First-principles data

formula; symmetry; system; method; nearest-neighbour Co–Se distance, charge state +1 [angstrom]; Co dopant offset from the lattice site at q = +1 [angstrom]; nearest-neighbour Co–Se distance, charge state 0 [angstrom]; Co dopant offset from the lattice site at q = 0 [angstrom]; nearest-neighbour Co–Se distance, charge state -1 [angstrom]; Co dopant offset from the lattice site at q = -1 [angstrom]
MgZnSe2; P-4m2, No. 115; Co dopant on a Mg site, an ordered alloy; r²SCAN+rVV10; 2.39; 0.01; 2.43; 0.01; 2.41; 0.15